formula & symmetry & method & strontium 4d density of states at the Fermi energy per eV per strontium atom & arsenic 4s density of states at the Fermi energy per eV per arsenic atom & arsenic 4p density of states at the Fermi energy per eV per arsenic atom & tellurium 5s density of states at the Fermi energy per eV per tellurium atom & tellurium 5p density of states at the Fermi energy per eV per tellurium atom \\
\hline
Sr$_{8}$As$_{5}$Te & I$\bar{4}$ & r2SCAN+rVV10 & 0.20 & 0.004 & 1.16 & 0.005 & 0.17 \\